Computed values

MoRu2Co in P-6m2, (11-20) surface, 8.1 Å film; HSE06; theoretical band gap E_g 0.00 eV
InAuTe₂ in Pccm, atomically thin sheet, layer count 1; HSE06+D3; theoretical band gap E_g 2.51 eV